First-principles data

Rb2KV2F7 [I4/mmm] by r2SCAN+U => occupation n_2p per F atom 5.7, band center ε_2p − E_VBM of occupied F states -5.94 eV
LiTlUS3 [No. 63] by DFT-r2SCAN => occupation n_3p per S atom 4.6, band center ε_3p − E_VBM of occupied S states -2.74 eV
Co10GeB3 [No. 225] by DFT-r2SCAN => occupation n_2p per B atom 2.8, EF-referenced center of mass of the occupied B 2p partial DOS -4.67 eV
Sr2Pd4ZnIn3 [No. 115] by DFT-r2SCAN => occupation n_4d per Pd atom 9.5, EF-referenced center of mass of the occupied Pd 4d partial DOS -3.03 eV, occupation n_3d per Zn atom 10, EF-referenced center of mass of the occupied Zn 3d partial DOS -7.24 eV, occupation n_5s per In atom 1.4, EF-referenced center of mass of the occupied In 5s partial DOS -5.74 eV
Sr3LaMn2W2O12 [No. 4] by r2SCAN+U => occupation n_5d per W atom 3.1, band center ε_5d − E_VBM of occupied W states -6.33 eV, occupation n_2p per O atom 5.1, band center ε_2p − E_VBM of occupied O states -4.73 eV
BaNp6F25 [No. 166] by r2SCAN+U => occupation n_2p per F atom 5.5, EF-referenced center of mass of the occupied F 2p partial DOS -5.43 eV
Y6PtBi2 [No. 189] by r2SCAN+rVV10 => occupation n_6p per Bi atom 3.8, EF-referenced center of mass of the occupied Bi 6p partial DOS -3.13 eV
Rh2InSi [No. 63] by DFT-r2SCAN => occupation n_4d per Rh atom 8.5, EF-referenced center of mass of the occupied Rh 4d partial DOS -2.97 eV, occupation n_5s per In atom 1.0, EF-referenced center of mass of the occupied In 5s partial DOS -6.86 eV, occupation n_5p per In atom 2.1, EF-referenced center of mass of the occupied In 5p partial DOS -4.25 eV
Rb3AmP2S8 [No. 4] by r2SCAN+rVV10 => occupation n_3p per S atom 4.7, band center ε_3p − E_VBM of occupied S states -2.35 eV
BaLa2In3 [P4/mmm] by DFT-r2SCAN => occupation n_5p per Ba atom 5.9, EF-referenced center of mass of the occupied Ba 5p partial DOS -14.14 eV, occupation n_5d per La atom 2.2, EF-referenced center of mass of the occupied La 5d partial DOS -1.83 eV, occupation n_4f per La atom 0.1, EF-referenced center of mass of the occupied La 4f partial DOS -0.95 eV
Y2MnGa6 [No. 225] by DFT-r2SCAN => occupation n_4d per Y atom 2.2, EF-referenced center of mass of the occupied Y 4d partial DOS -2.68 eV, occupation n_3d per Mn atom 5.8, EF-referenced center of mass of the occupied Mn 3d partial DOS -2.58 eV, occupation n_4s per Ga atom 1.1, EF-referenced center of mass of the occupied Ga 4s partial DOS -6.55 eV
Ba2EuPuO6 [No. 14] by r2SCAN+U => occupation n_5p per Ba atom 5.9, band center ε_5p − E_VBM of occupied Ba states -11.34 eV, occupation n_5d per Eu atom 1.3, band center ε_5d − E_VBM of occupied Eu states -2.79 eV, occupation n_4f per Eu atom 6.2, band center ε_4f − E_VBM of occupied Eu states -0.90 eV
La2BiNF [No. 119] by DFT-r2SCAN => occupation n_6p per Bi atom 3.7, EF-referenced center of mass of the occupied Bi 6p partial DOS -1.60 eV, occupation n_2p per N atom 3.9, EF-referenced center of mass of the occupied N 2p partial DOS -2.02 eV, occupation n_2p per F atom 5.3, EF-referenced center of mass of the occupied F 2p partial DOS -7.77 eV
C7H7NO2 [No. 4] by r2SCAN+rVV10 => occupation n_2p per N atom 3.6, band center ε_2p − E_VBM of occupied N states -3.59 eV
Zn2V4O9 [No. 2] by r2SCAN+U => occupation n_3d per Zn atom 9.9, band center ε_3d − E_VBM of occupied Zn states -6.25 eV, occupation n_3d per V atom 3.0, band center ε_3d − E_VBM of occupied V states -3.43 eV, occupation n_2p per O atom 5.0, band center ε_2p − E_VBM of occupied O states -4.77 eV
Bi2TeSeCl2 [No. 156] by r2SCAN+rVV10 => occupation n_6s per Bi atom 2.0, band center ε_6s − E_VBM of occupied Bi states -10.01 eV, occupation n_6p per Bi atom 2.3, occupation n_5s per Te atom 1.9, band center ε_5s − E_VBM of occupied Te states -10.06 eV, occupation n_5p per Te atom 4.2
FeNi4Pt4 [No. 139] by DFT-r2SCAN => occupation n_3d per Fe atom 6.5, EF-referenced center of mass of the occupied Fe 3d partial DOS -3.86 eV, occupation n_3d per Ni atom 8.7, EF-referenced center of mass of the occupied Ni 3d partial DOS -2.12 eV, occupation n_5d per Pt atom 9.0, EF-referenced center of mass of the occupied Pt 5d partial DOS -3.65 eV
La3Ir2Ge4 [No. 12] by DFT-r2SCAN => occupation n_5d per La atom 2.0, EF-referenced center of mass of the occupied La 5d partial DOS -2.47 eV, occupation n_4f per La atom 0.2, EF-referenced center of mass of the occupied La 4f partial DOS -1.62 eV, occupation n_5d per Ir atom 8.1, EF-referenced center of mass of the occupied Ir 5d partial DOS -2.55 eV
MnCo3Pt12 [P4/mmm] by DFT-r2SCAN => occupation n_3d per Mn atom 5.5, EF-referenced center of mass of the occupied Mn 3d partial DOS -2.89 eV, occupation n_3d per Co atom 7.5, EF-referenced center of mass of the occupied Co 3d partial DOS -2.79 eV, occupation n_5d per Pt atom 9.0, EF-referenced center of mass of the occupied Pt 5d partial DOS -3.58 eV
YMn8Fe4 [Cm] by DFT-r2SCAN => occupation n_4d per Y atom 2.4, EF-referenced center of mass of the occupied Y 4d partial DOS -2.42 eV, occupation n_3d per Mn atom 5.6, EF-referenced center of mass of the occupied Mn 3d partial DOS -3.04 eV, occupation n_3d per Fe atom 6.9, EF-referenced center of mass of the occupied Fe 3d partial DOS -2.30 eV
Y8SnGe3Te4 [R-3m] by r2SCAN+rVV10 => occupation n_5p per Te atom 4.6, EF-referenced center of mass of the occupied Te 5p partial DOS -3.46 eV
YRh3 [No. 194] by DFT-r2SCAN => occupation n_4d per Y atom 1.9, EF-referenced center of mass of the occupied Y 4d partial DOS -2.45 eV, occupation n_4d per Rh atom 8.2, EF-referenced center of mass of the occupied Rh 4d partial DOS -2.60 eV
PtC2N2H8Cl2 [No. 2] by r2SCAN+rVV10 => occupation n_2p per C atom 2.8, band center ε_2p − E_VBM of occupied C states -6.78 eV, occupation n_3p per Cl atom 5.5, band center ε_3p − E_VBM of occupied Cl states -3.57 eV
Zr3N [No. 167] by DFT-r2SCAN => occupation n_4d per Zr atom 2.8, EF-referenced center of mass of the occupied Zr 4d partial DOS -1.62 eV, occupation n_2p per N atom 4.1, EF-referenced center of mass of the occupied N 2p partial DOS -4.64 eV
RbBe2PH2 [No. 63] by DFT-r2SCAN => occupation n_4p per Rb atom 6.0, band center ε_4p − E_VBM of occupied Rb states -11.11 eV, occupation n_3p per P atom 4.0, band center ε_3p − E_VBM of occupied P states -1.41 eV, occupation n_1s per H atom 1.1, band center ε_1s − E_VBM of occupied H states -4.61 eV
Sr3La2PuN6 [No. 12] by DFT-r2SCAN => occupation n_5d per La atom 1.5, band center ε_5d − E_VBM of occupied La states -2.29 eV, occupation n_4f per La atom 0.2, band center ε_4f − E_VBM of occupied La states -1.68 eV, occupation n_6d per Pu atom 1.8, band center ε_6d − E_VBM of occupied Pu states -2.74 eV
TiV3Sb2(PO4)6 [No. 1] by r2SCAN+U => occupation n_3d per Ti atom 2.0, band center ε_3d − E_VBM of occupied Ti states -3.44 eV, occupation n_3d per V atom 3.0, band center ε_3d − E_VBM of occupied V states -3.31 eV, occupation n_5s per Sb atom 1.8, band center ε_5s − E_VBM of occupied Sb states -8.65 eV
La4NiB14 [P4/mnc] by DFT-r2SCAN => occupation n_5d per La atom 2.0, EF-referenced center of mass of the occupied La 5d partial DOS -3.52 eV, occupation n_4f per La atom 0.2, EF-referenced center of mass of the occupied La 4f partial DOS -2.47 eV, occupation n_3d per Ni atom 8.7, EF-referenced center of mass of the occupied Ni 3d partial DOS -2.58 eV
C14H14ClN [No. 2] by r2SCAN+rVV10 => occupation n_2p per C atom 2.8, band center ε_2p − E_VBM of occupied C states -4.50 eV, occupation n_1s per H atom 0.7, band center ε_1s − E_VBM of occupied H states -4.79 eV, occupation n_2p per N atom 3.6, band center ε_2p − E_VBM of occupied N states -3.02 eV
Sr2IrTaO6 [No. 225] by DFT-r2SCAN => occupation n_5d per Ir atom 7.0, band center ε_5d − E_VBM of occupied Ir states -3.03 eV, occupation n_5d per Ta atom 2.5, band center ε_5d − E_VBM of occupied Ta states -5.95 eV, occupation n_2p per O atom 5.1, band center ε_2p − E_VBM of occupied O states -4.77 eV
HfRh4Zn2Sn [No. 123] by DFT-r2SCAN => occupation n_5s per Sn atom 1.3, EF-referenced center of mass of the occupied Sn 5s partial DOS -9.05 eV, occupation n_5p per Sn atom 2.9, EF-referenced center of mass of the occupied Sn 5p partial DOS -4.55 eV
Ac2MnFeO6 [No. 65] by r2SCAN+U => occupation n_3d per Mn atom 4.9, band center ε_3d − E_VBM of occupied Mn states -4.23 eV, occupation n_3d per Fe atom 5.6, band center ε_3d − E_VBM of occupied Fe states -6.60 eV, occupation n_6d per Ac atom 1.0, band center ε_6d − E_VBM of occupied Ac states -4.25 eV